First-principles data

SiO2 on strained Si0.75Ge0.25(001), lattice-matched in-plane to Si, Si dangling bond (backed by two Si and one Ge, a model of the Pb1 centre) near the interface, 1.0 Å into the Si0.75Ge0.25 from interface 1, total charge 0, reaction: Si-H + HF → Si-F + H2
functional: HSE06
remark: one path at one site in one model; the products have a lower arrangement; not checked against measurements
energy of the final state with respect to the neutral passivated site alone and a free HF molecule: 0.19 eV